Computed values

| crystal | case | theory | remark | passivation reaction energy (negative if exothermic) exchanging atoms with α-rhombohedral B and Si (Fermi level at mid-gap of GaN) [eV] |
|---|---|---|---|---|
| Si dangling-bond site backed by three N and substituted with B, near the interface of Si3N4 on the polar orientations of GaN | 1.0 Å into the amorphous Si3N4 from interface 2, the N face, (000-1), of GaN against Si3N4 | HSE06 | one site in one model; not checked against measurements | 0.51 |